Calculations on an individual Mo adatom at the Ru(0001) B-step with triangular microfacets with r2SCAN+rVV10 (remark: the slab's magnetism may be an artefact) yield an energy at the step's foot relative to the terrace of -0.643 eV.
With PBEsol, we obtain for a single Cu adatom at an A step (with a square microfacet), with W in every second site of its edge, of Cu(111) (remark: the added element's arrangement is assumed) an energy at the step's foot relative to the terrace of -1.065 eV.
With r2SCAN+rVV10, we obtain for an individual Ru adatom at the Ir(111) B-step with triangular microfacets (remark: functionals disagree on its spin) an energy at the step's foot relative to the terrace of -1.041 eV.
With r2SCAN+rVV10, we obtain for an Mo self-adatom at a close-packed step on Mo(110), Ti impurities filling alternate edge positions (remark: the adatom is metastable, as it's lower once it enters or rearranges the surface; the program warned about an electronic state; the slab's magnetism may be an artefact; the added element's arrangement is assumed) an energy at the step's foot relative to the terrace of -0.790 eV.